DFT results

intermetallic Pt4CuAgGa2 (Cmmm) by vdW-DF3-opt2 → formation enthalpy -0.4 eV atom⁻¹
In2Mg2I3BrCl2 (Fmmm) by BEEF-vdW → volume 33 Å³/atom
Hf4CN3 (Pm-3m) by DFT-r2SCAN → formation enthalpy -1.7 eV atom⁻¹
vanadium molybdenum oxide V2MoO8 (Cmm2) by MGGAC → calculated electronic band gap 1.4 eV
scandium niobium oxide Sc5Nb2O12 (C2/m), -1.5% isotropic strain within the (100) plane by DFT-r2SCAN → a 11.78 Å, b-axis length 5.536 Å, length of lattice vector c 6.932 Å, mass density 4.628 g/cm3, ⟨d_NN⟩ 2.038 Å, shortest Sc–X distance (X in the first shell) 2.027 Å
Cd2ZnMgSTe3 (Pm) by DFT-PBEsol → directional harmonic mean hole mass ⟨1/m_h*⟩⁻¹ 0.224 mₑ, polycrystalline shear modulus in the Voigt-Reuss-Hill approximation 16.03 GPa, polycrystalline Young's modulus (Hill) 42.96 GPa, highest Γ-point phonon frequency of the simulation cell 316.5 1/cm, ΔE_mix vs. Pm MgZn3STe3 and Pm MgCd3STe3 3.492 meV per atom, Poisson's ratio (Hill) 0.340
copper indium manganese selenide Cu2InMnSe4 (I-42m) by DFT-PBEsol → bulk modulus 66 GPa
calcium peroxide (Cmcm), +3% isotropic strain within the (001) plane by HSE06+BSE → binding energy of the first direct exciton 2.676 eV
Zn5CdS4Se2 (P3m1), at 0.5 GPa by DFT (LDA) → calculated minimum direct band gap 1.298 eV
lanthanum zirconium cobalt silicide LaZrCo2Si2 (P-3m1) by MACE-MPA-0 (machine-learned potential) (remark: without LO-TO splitting) → maximum zone-center phonon frequency (no LO-TO splitting) 317 1/cm
CuSn2GaO4 (C2/m), +2% uniaxial strain along [001] by DFT-r2SCAN (remark: without LO-TO splitting) → maximum zone-center phonon frequency (no LO-TO splitting) 648 1/cm
CSi3 (C2/m) by DFT-r2SCAN → average C-site bond length (4 nearest neighbors) 1.921 Å
intermetallic NbPt2Cu (Pmmm) by PET-OMat-S (machine-learned potential) → bulk modulus 223 GPa
Cd2Ba2P2O (I4/mmm) by DFT-PBEsol → DOS near E_F (about ±0.2 eV) 0.154 states/eV per atom, polycrystalline shear modulus in the Voigt-Reuss-Hill approximation 25.56 GPa, polycrystalline Young's modulus (Hill) 65.74 GPa, second-order elastic constant C11 102.5 GPa, second-order elastic constant C12 54.62 GPa, second-order elastic constant C13 20.12 GPa
SnWS2Te2 (C2) by DFT-r2SCAN (remark: doubtful) → CBM effective mass 0.99 mₑ
AlIn3As2Sb2 (P3m1), uniaxially strained by +1% along [0001] by DFT-PBEsol (remark: without LO-TO splitting) → maximum zone-center phonon frequency (no LO-TO splitting) 323 1/cm